Simulation summary

ZnSrLiF$_{6}$ (P312), neutral $\mathrm{V_{F}}$ center, pure-element reservoirs, 27-atom supercell
functional: SOGGA11
remark: doubtful: it includes the strain energy of another functional's geometry
ΔE$_{f}$: 0.0 eV

Ni6InSn (P-6m2), neutral C interstitial, 24-atom cell, from the pure elements
functional: mBEEF
remark: doubtful: it includes the strain energy of another functional's geometry
ΔE$_{f}$: 0.3 eV

AgPt$_{3}$Sc$_{4}$ (R$\bar{3}$m), neutral $\mathrm{H_{i}}$ center, pure-element reservoirs, 32-atom supercell
functional: HSE06
remark: doubtful: it includes the strain energy of another functional's geometry
ΔE$_{f}$: 0.0 eV

Hg$_{2}$SSe (I$\bar{4}$2d), neutral $\mathrm{Hg_{i}}$ center, pure-element reservoirs, 32-atom supercell
functional: r2SCAN+D4
ΔE$_{f}$: 1.5 eV

La3PSe2 (C2/m), neutral P interstitial, 36-atom cell, from the pure elements
functional: r2SCAN
ΔE$_{f}$: 1.6 eV

Cu$_{4}$PdMn (F$\bar{4}$3m), neutral $\mathrm{Mn_{Pd}}$ center, pure-element reservoirs, 24-atom supercell
functional: PET-OMat-S (machine-learned potential)
ΔE$_{f}$: 1.2 eV

Pd$_{2}$Se$_{3}$ (R$\bar{3}$c), neutral $\mathrm{V_{Pd}}$ center, 30-atom supercell, Se-rich conditions
functional: PET-OMat-S (machine-learned potential)
ΔE$_{f}$: 0.6 eV

CrB$_{2}$ (chromium diboride) (P6$_{3}$/mmc), neutral $\mathrm{V_{Cr}}$ center, 48-atom supercell, Cr-rich conditions
functional: PBEsol
ΔE$_{f}$: 3.7 eV

SnGeSe$_{4}$ (P$\bar{4}$2c), neutral $\mathrm{Sn_{Ge}}$ center, pure-element reservoirs, 24-atom supercell
functional: vdW-DF-C09
remark: doubtful: it includes the strain energy of another functional's geometry
ΔE$_{f}$: -0.2 eV

InAlSe2 (R3m), neutral Se-on-Al antisite, 28-atom cell, from the pure elements
functional: PBEsol
ΔE$_{f}$: 2.9 eV

Zn$_{3}$Hg$_{2}$CdTe$_{6}$ (Cm), neutral $\mathrm{Hg_{i}}$ center, pure-element reservoirs, 36-atom supercell
functional: PET-OMat-S (machine-learned potential)
ΔE$_{f}$: 1.5 eV

GaAuSc (P$\bar{6}$m2), neutral $\mathrm{Au_{Ga}}$ center, pure-element reservoirs, 36-atom supercell
functional: SevenNet-0 (machine-learned potential)
ΔE$_{f}$: 0.0 eV

Nb5Ge3 (P63/mcm), neutral O interstitial, 32-atom cell, Ge-rich
functional: HSE06
remark: doubtful: it includes the strain energy of another functional's geometry
ΔE$_{f}$: -3.8 eV

Cr$_{5}$KS$_{8}$ (C2/m), neutral $\mathrm{V_{S}}$ center (site 2 of 4), pure-element reservoirs, 28-atom supercell
functional: r2SCAN
remark: not the ground state
ΔE$_{f}$: 3.7 eV

Ir$_{2}$Sc$_{2}$O$_{7}$ (Fd$\bar{3}$m), neutral $\mathrm{V_{O}}$ center (next to 4 Sc), pure-element reservoirs, 44-atom supercell
functional: HSE06
remark: doubtful: it includes the strain energy of another functional's geometry
ΔE$_{f}$: 3.4 eV

HfNi2Si2 (P4/nmm), neutral Ni vacancy (5-fold site), 40-atom cell, from the pure elements
functional: PBEsol
ΔE$_{f}$: 2.0 eV